Calculated properties

Formula; Space group; Method; Remark; Electron band mass [mₑ]
monoclinic BeTlBr3; C2/m; DFT-HSE06; -; 0.53
orthorhombic RbKC2; Pnma; DFT-PBEsol; -; 1.26
monoclinic Ba5Sb2O2; C2/m; PBEsol+D3; -; 0.59
monoclinic AuGaS2; Cc; HISS; -; 0.33
rhombohedral MgTi3O6; R-3; DFT (LDA); doubtful: the gap is so narrow that the bands may be inverted; 1.66
Sr3PSb; Pmmn; DFT-HSE06; -; 0.49
triclinic BeCd4SeS4; P1; mTASK; -; 0.23
rhombohedral InSnBr3; R-3; DFT-r2SCAN; doubtful; 0.70